Calculations on the Agᵢ defect in m-HfO₂ (M_tot = 0 μ_B at q = +1, M_tot = 1 μ_B at q = 0) with r²SCAN (remark: one charge is never the lowest (negative U); such energies were too low in their lab check) yield a vertical photoionization energy for electron emission from charge state 0 of 1.44 eV.